formula, case, functional, remark, "Zn 2p3/2 core-level binding energy (CLBE, from the surface's pre-adsorption vacuum level, aligned to one measured peak) [eV]"
clean β-Ga2O3(010) slab, "Zn atom (in C2H5Zn; bonded to C, and to 2 O and Ga of the surface) of reacted ZnEt2 (split into C2H5Zn (on Ga and O) and C2H5 (on Ga)), coverage 0.73 per nm²", PBEsol ΔSCF on r²SCAN+rVV10 geometries, "its lab check passed, but had no case like this; the surface is metastable, as it has a lower form; its calibration, in a metal, may not carry over; other products may be lower", 1028.50
hydroxylated w-ZnO(0001) with a bridging OH coverage of 5.6 nm⁻², "surface Zn atom (bonded to 4 O; 1.3 Å below the adsorbate-free surface's top heavy atom; one of 2 alike) beside the adsorbed product of the step O-H* + Ti(OiPr)4 → O-Ti(OiPr)3* + iPrOH, coverage 0.92 per nm²", HSE06 ΔSCF on r²SCAN+rVV10 geometries, "its lab check passed, but had no case like this; the slab has an unscreened polarization field; the slab's own field lowers the top's lines by roughly 0.2 eV against the substrate's; its calibration, in a metal, may not carry over; the product may have lower forms", 1024.72
bare Cu2O(111) surface, "Zn atom (in C2H5Zn; bonded to C, and to 2 O and Cu of the surface) of reacted ZnEt2 (split into C2H5Zn (on Cu and O) and C2H5O (with O from the slab, with no bond to the surface)), coverage 0.81 per nm²", HSE06 ΔSCF on r²SCAN+rVV10 geometries, "its lab check passed, but had no case like this; another termination may be more stable; the surface is metastable, as it has a lower form; includes a rearrangement of the slab; its calibration, in a metal, may not carry over; other products may be lower", 1027.14
amorphous InGaZnO4 surface at a coverage of 6.9 OH per nm², "Zn atom (bonded to 3 O of the surface) of the adsorbed product of the step O-H* + O-ZnEt* → (O)2Zn* + C2H6 (earlier: ZnEt2 binds at O-H and loses Et as C2H6), coverage 0.86 per nm²", PBEsol ΔSCF on r²SCAN+rVV10 geometries, "its lab check passed, but had no case like this; one small patch, and a learned potential made the glass; the surface is metastable, as it has a lower form; its calibration, in a metal, may not carry over; the product may have lower forms", 1027.09